Calculated properties

Crystal & Symmetry & System & Method & Remark & Result \\
\hline
Tm-doped, O-deficient tetragonal Hf$_{0.5}$Zr$_{0.5}$O$_2$ (P42/nmc) with Tm on 18.8% of cation sites and compensating vacancies on 4.69% of O sites & - & fully relaxed, single Hf$_{13}$Zr$_{13}$Tm$_6$O$_{61}$ SQS & HSE06 hybrid DFT & not checked against measurements; the tetragonal cell is distorted, and is tetragonal only on average; nearer to cubic than to tetragonal; 4f levels left out & calculated band gap (counting any defect levels) 5.62 eV \\
($\bar{1}$11) face of bare monoclinic HfO$_2$ & - & ordered monolayer of the carboxylic acid C13H10O2 (R-COOH → RCOO* + H*, R = biphenyl-4-yl, H* on a surface anion) & rev-vdW-DF2 & not checked against measurements; a small difference, which magnifies errors & energy change per molecule added on taking the packing density from 2.29 to 4.58 per nm² (negative if energy is released) -2.4 eV \\
($\bar{1}$02) twin boundary in monoclinic ZrO$_2$ & - & - & r2SCAN meta-GGA & - & maximum interstitial hole radius (hole center to nearest nucleus) 2.13 Å \\
TiO$_2$(101) (anatase, clean surface) & - & ordered monolayer of the phosphonic acid C12H27O3P (R-PO(OH)2 → RPO3H* + H*, R = dodecyl, H* on a surface anion), grafting density 5.17 molecules/nm², 2 per simulation cell & r2SCAN+rVV10 on rev-vdW-DF2 geometries & not checked against measurements; protons moved, so the layer isn't quite the equation's product & ΔE$_{rxn}$ per molecule (vs uncoated surface + gas, negative if favourable) -3.03 eV \\
SiO2 on Si0.5Ge0.5(001) strained to Si & - & O atom (bonded to 2 Si at 1.61 to 1.68 Å with an angle of 134°; 3.3 Å from the defect's centre; 0.8 Å into the amorphous SiO2 from the interface) at a Si dangling bond (backed by two Si and one Ge) (charge -1; 0.5 Å into the Si0.5Ge0.5 from the interface) in a stack & PBEsol ΔSCF on HSE06 geometries & atoms' shifts narrowly missed their lab check; one small model of the interface; the alloy is an ordered stand-in & ΔE$_B$(O 1s) relative to the same atom in the defect-free system -0.45 eV; ΔE$_B$^initial(O 1s) vs. the same atom without the defect -0.46 eV; ΔE$_B$^final(O 1s), screening term only, vs. the same atom without the defect 0.01 eV \\
clean (100) facet of the cubic polymorph of TaN (distorted structure) & - & surface Ta atom (bonded to 5 N, and to C of the adsorbate; 0.6 Å below the adsorbate-free surface's top heavy atom; one of 2 alike) beside intact adsorbed acetylacetone (enol), adsorbed at an areal density of 0.65/nm² & RPBE ΔSCF on r2SCAN+rVV10 geometries & its lab check passed, but had no case like this; the thin slab distorts; the surface is metastable, as it has a lower form; the slab is probably too thin, so it may be 0.4 eV off; at best metastable, as a reacted form is lower & ΔE$_B$(Ta 4f7/2) relative to the substrate line -0.26 eV \\
SiPh(OMe)3 adsorbed on bare W(110) & - & intact molecule, surface coverage 0.67 nm^-2 & rev-vdW-DF2 & the same calculation in r2SCAN+rVV10 missed its lab check & energy of adsorption, negative when adsorption is favorable -4.12 eV \\
the gas-phase dissociative ionization e⁻ + TiF(OH)3 → Ti(OH)3 + F⁺ + 2 e⁻ & - & - & B2GP-PLYP-D3(BJ)//ωB97X-D3(BJ) & not checked against measurements & thermodynamic threshold (T = 0 K) 23.17 eV \\
2H-WS$_2$ & - & point defect I$_\text{S}$, at the chemical-potential limit giving the lowest formation energy, Δμ(I) = -1.06 eV, Δμ(S) = -1.37 eV (elemental references) & r2SCAN+rVV10 with HSE06 band edges & not converged with the cell's size; the defect may not keep this charge in a larger cell; not checked against measurements & E$_{form}$ at the VBM (q = -2) 6.39 eV \\
zinc-blende SiGe & F-43m & interstitial O, an ordered alloy, charge 0, Cs symmetry & PBEsol at r2SCAN's lattice & - & length of the O–Si bond at the defect center in a supercell of 64 lattice sites with single-k-point sampling 1.624 Å \\
solid Zn(C11H25NPSe)2 (C11H25NPSe has SMILES CC(C)N=P([Se-])(C(C)(C)C)C(C)(C)C) & - & molecular crystal, space group P21 & r2SCAN+rVV10//rev-vdW-DF2 & the same calculation in rev-vdW-DF2 missed its lab check on differences between like compounds & E$_{sub}$ (no ZPE or thermal corrections) 153.9 kJ mol⁻¹; enthalpy of sublimation at 298 K 151.7 kJ mol⁻¹ \\
Br⁻ formation from gaseous BBr$_3$ by electron-induced ion-pair dissociation, leaving BBr$_2$⁺ & - & - & B2GP-PLYP-D3(BJ)//ωB97X-D3(BJ) & not checked against measurements & thermodynamic threshold (T = 0 K) 8.02 eV \\